amorphous Si$_{28}$B$_6$P$_4$O$_{75}$ (BPSG, 3 B : 2 P : 14 Si), reaction B-O + H2 → B-H + H-O of one molecule with one B-O bond, attack on B in one BO3 unit, breaking a representative 1.35 Å bond to the O that bridges 1 B and 1 Si at 149° | r2SCAN+rVV10 (remark: the glass is a bond-switching model; the attacked bond doesn't fully break) | change in zero-point energy from the isolated gas molecule and empty glass to the transition state: 0.14 eV | zero-point energy correction to the reaction energy (relative to the free gas and the empty glass): 0.27 eV
chlorine-passivated silicon (001) 2×1 surface having SB steps with rebonded edge atoms, reaction SiH2(g) + Cl* → SiH2Cl* (insertion in a surface bond) at a surface Si atom that is rebonded to a step, 4.73 nm² slab cell | r2SCAN+rVV10 (remark: a structure isn't fully relaxed) | zero-point vibrational contribution to the energy of the activated complex, relative to the separated reactants: 0.10 eV | ΔZPE_ads before reaction: 0.16 eV